Simulation summary

Formula  Space group  Theory  Result
Zn$_{13}$Al$_3$  Amm2, No. 38  r²SCAN  Im ε$_{inter}$ at ħω = 3 eV 8.4; Im ε$_{inter}$ at ħω = 5 eV 1.3
MgCu$_4$Zn$_8$  I4/m, No. 87  r²SCAN  Im ε$_{inter}$ at ħω = 0.5 eV 48; Im ε$_{inter}$ at ħω = 0.75 eV 19; Im ε$_{inter}$ at ħω = 1 eV 13; Im ε$_{inter}$ at ħω = 1.25 eV 14; Im ε$_{inter}$ at ħω = 1.5 eV 18; Im ε$_{inter}$ at ħω = 2 eV 27
Pd3PtGe4  Pm  r²SCAN  Im ε$_{inter}$ at ħω = 3 eV 15; Im ε$_{inter}$ at ħω = 5 eV 9.7
MgCu$_4$P$_3$  P4/mmm, No. 123  r²SCAN  Im ε$_{inter}$ at ħω = 0.5 eV 35; Im ε$_{inter}$ at ħω = 0.75 eV 22; Im ε$_{inter}$ at ħω = 1 eV 7.0; Im ε$_{inter}$ at ħω = 1.25 eV 6.5; Im ε$_{inter}$ at ħω = 1.5 eV 5.2; Im ε$_{inter}$ at ħω = 2 eV 11